DFT results

isolated Pd atom adsorbed at the B-type ledge of Al(111) (triangular microfacet geometry)
functional: transition-state theory on RPBE with r2SCAN+rVV10's prefactor
remark: the same calculation in r2SCAN+rVV10 missed its lab check on barriers; the adatom is metastable, as it's lower once it enters or rearranges the surface; the prefactor is assumed, and may be tenfold off; only a scale, as the barrier is under 3 kT
rate per path of descending the step by exchange (25 °C): 1.1e+11 s⁻¹
rate per path of descending the step by exchange (100 °C): 1.9e+11 s⁻¹
rate per path of descending the step by exchange (250 °C): 3.6e+11 s⁻¹
rate per path of descending the step by exchange (400 °C): 5.2e+11 s⁻¹